{"formula": "gas-phase reaction ZnEt2(SMe2) → ZnEt2 + Me2S", "xc": "PBE0-D3(BJ)", "Zn-S distance to the leaving ligand in the reactant [Å]": 2.822, "total Wiberg-Mayer bond order to the leaving ligand": 0.07, "relaxed force constant of the bond that breaks [N/m]": 13, "Bader charge on the leaving ligand in the reactant [e]": 0.06, "electronic dissociation energy to unrelaxed fragments [kJ/mol]": 41}